First-principles data

Within DFT-r2SCAN, a C–H defect pair (C(O)–H(i)) in alpha-Al2O3 (charge -1, C1 symmetry, atom: the defect's H, with 1 C and 1 Al as neighbours) is found to have a C-H-Al angle of 74 degrees.